DFT results

Within ωB97X-D3(BJ), the transition state of the gas-phase reaction Si(CH3)3(NHSi(CH3)3) + Si(OH)(CH3)(OSiH3)2 → Si(CH3)(OSiH3)2(OSi(CH3)3) + Si(CH3)3(NH2) (singlet path; second reactant: a molecular model of a silanol beside a methyl; surface modeled: a low-k organosilicate) is found to have a distance between the H and N atoms of the bond being made of 1.05 Å and a Mayer bond order of the incipient H···N bond of 0.81.
the reactant complex of the gas-phase reaction Si(CH3)3(NHSi(CH3)3) + Si(OH)(OSiH3)3 → Si(CH3)3(OSi(OSiH3)3) + Si(CH3)3(NH2) (singlet; second reactant: a molecular model of a lone silanol; surface modeled: silica) was studied in ωB97X-D3(BJ), where its r_H–N (bond formed during the reaction) equals 1.84 Å and its Mayer bond index of the H-N bond that the reaction creates equals 0.14.
the transition state of the gas-phase silylation Al(N(CH3)2)3 + SiH4 → Al(N(CH3)2)2(SiH3) + HN(CH3)2 (singlet path) was studied in ωB97X-D3(BJ), where its distance between the H and N atoms of the bond being made equals 1.40 Å and its Mayer bond order of the incipient H···N bond equals 0.29.
the product complex of the gas-phase reaction Mo(N(CH3)2)4 + SiH3OH → Mo(N(CH3)2)3(OSiH3) + HN(CH3)2 (singlet; second reactant: a molecular model of a lone silanol, in its smallest model; surface modeled: silica) was studied in ωB97X-D3(BJ), where its r_H–N (bond formed during the reaction) equals 1.01 Å and its Mayer bond index of the H-N bond that the reaction creates equals 0.95.
the transition state of the gas-phase reaction C6H5NH2 + SiCl(OSiH3)3 → HCl + Si(OSiH3)3(NHC6H5) (singlet path, step 2 of 2; second reactant: a molecular model of a chloride; surface modeled: silica) was studied in ωB97X-D3(BJ), where its r(H–N) of the scissile bond equals 1.34 Å, its Mayer bond index of the H-N bond that the reaction cleaves equals 0.33, its r(Si–Cl) of the scissile bond equals 3.47 Å, its Mayer bond index of the Si-Cl bond that the reaction cleaves equals 0.09, its r_H–Cl (bond formed during the reaction) equals 1.50 Å and its Mayer bond index of the H-Cl bond that the reaction creates equals 0.66.
the reactant complex of the gas-phase reaction HN(CH3)2 + Si(OH)3(Si(OH)3) → SiH(OH)3 + Si(OH)3(N(CH3)2) (singlet; second reactant: a molecular model of an oxygen vacancy, which is an Si-Si bond; surface modeled: silica) was studied in ωB97X-D3(BJ), where its r(H–N) of the scissile bond equals 1.02 Å, its Mayer bond index of the H-N bond that the reaction cleaves equals 0.95, its Si–Si distance (breaking bond) equals 2.33 Å, its Mayer bond order of the Si-Si bond cleaved in the reaction equals 0.88, its r_H–Si (bond formed during the reaction) equals 3.34 Å and its Mayer bond index of the H-Si bond that the reaction creates equals 0.00.